O in place of one Si atom 5.3 Å below the Si-terminated ZrSi2(021) surface, axes c < a < b, O relaxes off the site | rev-vdW-DF2 | height of O relative to the top atomic plane of the clean surface -4.76 Å | O displacement from the ideal lattice site 0.86 Å | shortest O–Si distance 1.73 Å | QTAIM charge of O -1.41 e | max. host atom displacement 0.15 Å
interstitial O atom beneath the Rh(111) surface, 1.8 O atoms/nm², most stable site 2.15 to 4.3 Å deep | rev-vdW-DF2 | height of O relative to the top atomic plane of the clean surface -2.72 Å | shortest O–Rh distance 1.89 Å | QTAIM charge of O -0.81 e
O in place of one Si atom in the top plane of the Si/Ti-terminated C54-TiSi2(131) surface, axes a < b < c, O relaxes off the site | rev-vdW-DF2 | height of O relative to the top atomic plane of the clean surface 0.88 Å | O displacement from the ideal lattice site 1.90 Å | shortest O–Ti distance 1.85 Å | QTAIM charge of O -1.07 e | max. host atom displacement 0.23 Å
atomic oxygen on Pd(100), 1.6 O atoms/nm², most stable site | rev-vdW-DF2 | height of O relative to the top atomic plane of the clean surface 0.91 Å | shortest O–Pd distance 2.14 Å | QTAIM charge of O -0.72 e
subsurface interstitial O under the Ru/Si-terminated CsCl-type RuSi(110) surface, 1.4 O atoms/nm², most stable site 2.15 to 4.3 Å deep | rev-vdW-DF2 | height of O relative to the top atomic plane of the clean surface -3.04 Å | shortest O–Si distance 1.78 Å | shortest O–Ru distance 2.02 Å | QTAIM charge of O -1.48 e
interstitial O atom beneath the Ru(10-10) surface, 1.4 O atoms/nm², most stable site 2.15 to 4.3 Å deep | rev-vdW-DF2 | height of O relative to the top atomic plane of the clean surface -3.01 Å | shortest O–Ru distance 1.89 Å | QTAIM charge of O -0.92 e
interstitial O atom beneath the Cu(110) surface, 1.8 O atoms/nm², most stable site 2.15 to 4.3 Å deep | rev-vdW-DF2 | height of O relative to the top atomic plane of the clean surface -3.66 Å | shortest O–Cu distance 1.97 Å | QTAIM charge of O -1.08 e
Ni/Si-terminated NiSi(111) with O at the transition state for inward diffusion, axes b < a < c, the most weakly bound atom of an adsorbed layer of 5.2 O atoms/nm² (4 per cell), with the others left on the surface, between its most stable site up to 2.15 Å deep and that 2.15 to 4.3 Å deep | rev-vdW-DF2 (remark: the layer reconstructs the surface, and other reconstructions may be lower) | height of O relative to the top atomic plane of the clean surface -2.29 Å | shortest O–Si distance 1.67 Å | shortest O–Ni distance 1.87 Å | distance from O to its nearest O neighbor in the adlayer 3.70 Å | QTAIM charge of O -1.33 e
TS geometry for migration of atomic oxygen into the Al3Ti(110) surface terminated by Al, the most weakly bound atom of an adsorbed layer of 10.0 O atoms/nm² (7 per cell), with the others left on the surface, between its most stable site up to 2.15 Å deep and that 2.15 to 5 Å deep | rev-vdW-DF2 (remark: the layer reconstructs the surface, and other reconstructions may be lower) | height of O relative to the top atomic plane of the clean surface -2.59 Å | shortest O–Al distance 1.88 Å | shortest O–Ti distance 2.14 Å | distance from O to its nearest O neighbor in the adlayer 2.59 Å | QTAIM charge of O -1.75 e
O in place of one N atom 0.8 Å below the N-terminated ε-TaN(10-11) surface | rev-vdW-DF2 | height of O relative to the top atomic plane of the clean surface -0.84 Å | O displacement from the ideal lattice site 0.01 Å | shortest O–Ta distance 2.04 Å | QTAIM charge of O -1.28 e | max. host atom displacement 0.08 Å
substitutional O on one Si site 4.6 Å below the Si-terminated NiSi2(111) surface, O relaxes off the site | rev-vdW-DF2 | height of O relative to the top atomic plane of the clean surface -3.88 Å | O displacement from the ideal lattice site 1.15 Å | shortest O–Si distance 1.64 Å | shortest O–Ni distance 2.06 Å | QTAIM charge of O -1.34 e | max. host atom displacement 0.14 Å
oxygen atom adsorbed on the Al/Sc termination of Al3Sc(111), the most weakly bound atom of an adsorbed layer of 10.3 O atoms/nm² (9 per cell), with the others left on the surface, most stable site | rev-vdW-DF2 (remark: the layer reconstructs the surface, and other reconstructions may be lower) | height of O relative to the top atomic plane of the clean surface -0.19 Å | shortest O–Al distance 1.81 Å | distance from O to its nearest O neighbor in the adlayer 2.45 Å | QTAIM charge of O -1.71 e